Computed values

- Zn3MgS2Se2 (space group C2): SG4 (remark: doubtful: it includes the strain energy of another functional's geometry) energy of mixing from Mg2SSe and Zn2SSe in the I-42d structure 8.637 meV/atom